First-principles data

the reaction CO2* → CO* + O* on Ir(211) precovered with 5.5 O per nm², 1.09 nm² cell by RPBE//rev-vdW-DF2 (remark: the reactant is unbound in this method, so this means little) => energy barrier for the surface reaction from the adsorbed initial state 1.39 eV
CHCHCCCHCHCC* → CCHCCCHCHCC* + H* on Rh(100) by rev-vdW-DF2 (remark: this method missed its lab check) => energy barrier for the surface reaction from the adsorbed initial state 0.70 eV